[DFT (PBE)] MnCoNi6 (P4/mmm), neutral nickel monovacancy (next to 4 Mn and 8 Ni), 32 atoms/cell: mean outward shift of the defect site's first shell of neighbours = -0.022 Å, largest shift of a host atom = 0.102 Å
[DFT (PBE)] CuPt-ordered In0.5Ga0.5Sb, neutral gallium monovacancy, 28 atoms/cell: mean outward shift of the defect site's first shell of neighbours = -0.292 Å, largest shift of a host atom = 0.745 Å
[DFT (PBE)] Cd3SSeTe (P3m1), neutral Cd vacancy (next to 3 Se and 1 Te), 24-atom cell: mean outward shift of the defect site's first shell of neighbours = -0.183 Å, largest shift of a host atom = 0.276 Å
[r²SCAN+rVV10] PbBr2 (P3m1), neutral bromine monovacancy (site 2 of 6), 36 atoms/cell: mean outward shift of the defect site's first shell of neighbours = -0.276 Å, largest shift of a host atom = 0.403 Å
[DFT (PBEsol)] ordered SrHf0.5Ti0.5O3 (I4/m), neutral titanium-on-strontium antisite defect, 30 atoms/cell: mean outward shift of the defect site's first shell of neighbours = -0.063 Å, largest shift of a host atom = 0.728 Å
[DFT (PBEsol)] Cd2HgZn3Te6 (P3m1), neutral cadmium monovacancy (site 2 of 2), 36 atoms/cell: mean outward shift of the defect site's first shell of neighbours = -0.345 Å, largest shift of a host atom = 0.373 Å
[DFT (r2SCAN)] PbCd2SeTe2 (Cm), neutral cadmium monovacancy (site 4 of 4), 36 atoms/cell: mean outward shift of the defect site's first shell of neighbours = -0.117 Å, largest shift of a host atom = 0.246 Å
[PBE+D3(BJ)] ordered Hf0.5Zr0.5S2 (P-3m1), neutral zirconium monovacancy, 36 atoms/cell: mean outward shift of the defect site's first shell of neighbours = -0.264 Å, largest shift of a host atom = 1.034 Å
[DFT (r2SCAN)] Si3C (P-4m2), neutral C vacancy, 32-atom cell: mean outward shift of the defect site's first shell of neighbours = -0.092 Å, largest shift of a host atom = 0.252 Å
[DFT (PBE)] ZrAlB4 (Pmmm), neutral Al-on-Zr antisite, 24-atom cell: mean outward shift of the defect site's first shell of neighbours = -0.046 Å, largest shift of a host atom = 0.057 Å
[DFT (PBE)] ordered Mg0.625Zn0.375O (P-1), neutral oxygen monovacancy (site 3 of 4), 32 atoms/cell: mean outward shift of the defect site's first shell of neighbours = -0.066 Å, largest shift of a host atom = 0.288 Å
[DFT (r2SCAN)] Cd2ZnS3 (Imm2), neutral cadmium monovacancy, 30 atoms/cell: mean outward shift of the defect site's first shell of neighbours = -0.085 Å, largest shift of a host atom = 0.174 Å
[DFT (PBEsol)] TiTaC2 (R-3m), neutral carbon monovacancy (next to 6 Ta), 32 atoms/cell: mean outward shift of the defect site's first shell of neighbours = 0.023 Å, largest shift of a host atom = 0.049 Å
[r²SCAN+D3(BJ)] Hf2SSe2Te (Pm), neutral Se-on-S antisite, 24-atom cell: mean outward shift of the defect site's first shell of neighbours = 0.022 Å, largest shift of a host atom = 0.027 Å
[DFT (PBEsol)] BaMnO3 (Pm-3m), neutral barium monovacancy, 40 atoms/cell: mean outward shift of the defect site's first shell of neighbours = 0.016 Å, largest shift of a host atom = 0.091 Å
[DFT (PBEsol)] ordered Cd0.5Zn0.5Se0.5Te0.5 (R3m), neutral cadmium-on-zinc antisite defect, 28 atoms/cell: mean outward shift of the defect site's first shell of neighbours = 0.144 Å, largest shift of a host atom = 0.146 Å
[DFT (PBEsol)] WMoN2 (P3m1), neutral W vacancy (site 2 of 2), 32-atom cell: mean outward shift of the defect site's first shell of neighbours = -0.006 Å, largest shift of a host atom = 0.112 Å
[DFT (r2SCAN)] Nb2MoSi6 (C222), neutral Mo vacancy, 36-atom cell: mean outward shift of the defect site's first shell of neighbours = -0.066 Å, largest shift of a host atom = 0.133 Å
[DFT (PBEsol)] MgY2 (R32), neutral yttrium monovacancy (next to 6 Mg and 6 Y), 24 atoms/cell: mean outward shift of the defect site's first shell of neighbours = 0.013 Å, largest shift of a host atom = 0.106 Å
[DFT (PBE)] ordered LiCl0.5Br0.5 (R-3m), neutral bromine-on-chlorine antisite defect, 28 atoms/cell: mean outward shift of the defect site's first shell of neighbours = 0.078 Å, largest shift of a host atom = 0.080 Å
[DFT (PBEsol)] InAs (P3m1), neutral indium monovacancy, 36 atoms/cell: mean outward shift of the defect site's first shell of neighbours = -0.335 Å, largest shift of a host atom = 0.435 Å
[DFT (PBE)] HfNbN2 (Pmma), neutral niobium monovacancy, 32 atoms/cell: mean outward shift of the defect site's first shell of neighbours = 0.104 Å, largest shift of a host atom = 0.134 Å
[DFT (PBE)] InAl5N6 (Cm), neutral aluminum monovacancy (site 5 of 5), 36 atoms/cell: mean outward shift of the defect site's first shell of neighbours = 0.283 Å, largest shift of a host atom = 0.307 Å
[DFT (PBEsol)] LaCeO3 (P3m1), neutral lanthanum monovacancy, 30 atoms/cell: mean outward shift of the defect site's first shell of neighbours = 0.358 Å, largest shift of a host atom = 0.782 Å
[DFT (PBE)] TiMoC (P3m1), neutral molybdenum-on-titanium antisite defect, 27 atoms/cell: mean outward shift of the defect site's first shell of neighbours = 0.018 Å, largest shift of a host atom = 0.018 Å
[DFT (PBE)] MgZnO2 (Pmc21), neutral Mg vacancy, 32-atom cell: mean outward shift of the defect site's first shell of neighbours = 0.254 Å, largest shift of a host atom = 0.395 Å
[DFT (PBEsol)] BC2N (P222_1), neutral nitrogen monovacancy, (010)-oriented, in-plane biaxial strain of -0.8%, supercell size 64 atoms: mean outward shift of the defect site's first shell of neighbours = 0.067 Å, largest shift of a host atom = 0.142 Å
[DFT (PBE)] ThCr2Si2-type BaPd2As2, neutral barium monovacancy, 25 atoms/cell: mean outward shift of the defect site's first shell of neighbours = 0.005 Å, largest shift of a host atom = 0.099 Å
[DFT (PBE)] ordered In0.2Ga0.8P0.8Sb0.2 (Cm), neutral gallium monovacancy (site 3 of 4), 30 atoms/cell: mean outward shift of the defect site's first shell of neighbours = -0.032 Å, largest shift of a host atom = 0.196 Å
[DFT (r2SCAN)] Ti2Si3C5 (P3m1), neutral C vacancy (site 2 of 5), 30-atom cell: mean outward shift of the defect site's first shell of neighbours = -0.012 Å, largest shift of a host atom = 0.201 Å
[DFT (PBE)] GeSi5N8 (Pm), neutral N vacancy (site 2 of 8), 28-atom cell: mean outward shift of the defect site's first shell of neighbours = -0.081 Å, largest shift of a host atom = 0.199 Å
[DFT (PBE)] ordered Sc0.5Ga0.5N (R-3m), neutral gallium-on-scandium antisite defect, 28 atoms/cell: mean outward shift of the defect site's first shell of neighbours = -0.047 Å, largest shift of a host atom = 0.060 Å